Simulation summary

Crystal & Space group & Case & Functional & Remark & Surface energy relative to the bulk and H2 molecules [J/m²] \\
\hline
zincblende Si0.5Ge0.5 & - & (110) facet, H-terminated 4.0 Å slab & PET-OMAD-S (machine-learned potential) & - & 0.216 \\
ordered Sn0.5Ge0.5 & Pmma & (001) facet, H-terminated 12.3 Å slab & PBEsol & - & 0.776 \\
SnSi2 & I41/amd & (101) facet, H-terminated 4.0 Å slab & PET-OMat-S (machine-learned potential) & - & 0.140 \\
Si3Ge2Sn & P3m1 & (11-20) facet, H-terminated 4.0 Å slab & LDA & doubtful: it includes the strain energy of another functional's geometry & 0.039 \\
diamond cubic Si & Fd-3m & (001) surface, 20.5 Å film, hydrogen-capped & AM05 & doubtful: it includes the strain energy of another functional's geometry & 0.495 \\
germanium & - & (001) facet, H-terminated 7.2 Å slab & PBE & - & 0.604 \\
SnSiGe2 & R3m & (11-20) surface, 4.1 Å film, hydrogen-capped & LDA & doubtful: it includes the strain energy of another functional's geometry & 0.223 \\
2H-silicon carbide & P63mc & (10-10) facet, H-terminated 13.4 Å slab & r2SCAN & - & 0.014 \\
C & Fd-3m & (111) surface, 12.3 Å film, hydrogen-capped & r2SCAN & doubtful: it includes the strain energy of another functional's geometry & -0.948 \\
SnGe2 & C2/m & (100) surface, 6.3 Å film, hydrogen-capped & PBE+D3(BJ) & doubtful: it includes the strain energy of another functional's geometry & 0.605 \\
Ge5Si & P3m1 & (11-20) facet, H-terminated 6.1 Å slab & RPBE & doubtful: it includes the strain energy of another functional's geometry & 0.295 \\
Si2GeSn & P3m1 & (11-20) surface, 4.1 Å film, hydrogen-capped & PBE & doubtful: it includes the strain energy of another functional's geometry & 0.118 \\
ordered Sn0.125Si0.875 & Cmm2 & (010) facet, H-terminated 19.0 Å slab & PW91 & doubtful: it includes the strain energy of another functional's geometry & 0.269 \\
Sn2SiGe3 & P3m1 & (11-20) facet, H-terminated 6.3 Å slab & LDA & doubtful: it includes the strain energy of another functional's geometry & 0.170 \\
SnSi2Ge3 & Cm & (010) facet, H-terminated 8.1 Å slab & PET-OMat-S (machine-learned potential) & - & 0.184 \\
GeSi3 & Fmm2 & (100) surface, 5.8 Å film, hydrogen-capped & PBE & doubtful: it includes the strain energy of another functional's geometry & 0.204 \\
ordered Sn0.25Si0.75 & Pmma & (001) facet, H-terminated 11.4 Å slab & SevenNet-l3i5 (machine-learned potential) & - & 0.831 \\
GeSi5 & Imm2 & (100) facet, H-terminated 3.9 Å slab & PBE & - & 0.125 \\